DFT (PBEsol) gives Bi2 In1 La1 O6 (space group #146) a volume of 16 A^3/atom.